MACE-MPA-0 (machine-learned potential) gives orthorhombic BaGeScSi (space group Amm2, #38) a volume of 27.2 Å3/atom.

PBE predicts that the neutral point defect As$_\text{Sb}$ in rhombohedral ordered InAs$_{0.5}$Sb$_{0.5}$ (space group R-3m, #166) (28-atom cell) has an average outward displacement of the defect's nearest neighbors of -0.153 angstrom and a largest atomic shift in the host crystal of 0.156 angstrom.

PBEsol predicts that the (11-20) rhombohedral AlGaPSb surface (space group R3m, #160) (4.1 Å film) has a surface energy γ of 0.48 J/m^2.

LDA gives the point defect Hg$_\text{Ga}$ (next to 1 As and 3 Sb) in trigonal AsGa$_{3}$PSb (space group P3m1, #156) (1 in 12) an a-axis length of 4.007 angstrom, a lattice constant c of 10.06 angstrom, an average distance from the dopant site to its 4 nearest neighbors of 2.639 angstrom and a ΔV$_{atom}$/V$_{atom}$ of 0.997 %.